Computed values

* methyl-functionalized amorphous SiO₂ (model of SiOCH) with 2.8 Si-CH₃/nm² and 1.4 OH/nm², reaction O-H* + Ru(cymene)(chd) → O-Ru(chd)(cymene·H)* (Ru(cymene)(chd) = (1,3-cyclohexadiene)(p-cymene)ruthenium) at a full inhibitor layer of (dimethylamino)trimethylsilane (bound by SiMe3(NMe2) + H* → SiC3H9* + C2H7N; 0.7 per nm²), in-plane cell area 1.45 nm²: r2SCAN+rVV10 (remark: not checked against measurements; an unconfirmed saddle; one patch of a glass that a learned potential made; the slab may have a lower form) ΔE_TS (vs. separated reactants) 1.39 eV, activation barrier relative to the adsorbed state 2.20 eV, change in transition-state energy on inhibition, inhibited minus uninhibited, most favourable site on each surface 0.67 eV
* amorphous Al₂O₃ with 7.2 OH/nm², reaction O-[C3H9Si]* + MoF6 → O-MoF5* + [C3H9Si]F at a full inhibitor layer of (dimethylamino)trimethylsilane (bound by SiMe3(NMe2) + H* → SiC3H9* + C2H7N; 2.7 per nm²), in-plane cell area 1.11 nm²: r2SCAN+rVV10 (remark: not checked against measurements; one patch of a glass that a learned potential made; the slab has a lower form) ΔE_TS (vs. separated reactants) 0.35 eV, activation barrier relative to the adsorbed state 0.88 eV, reaction energy to the adsorbed products, relative to the separated reactants -1.20 eV, net reaction energy with reactants and products at infinite separation -1.27 eV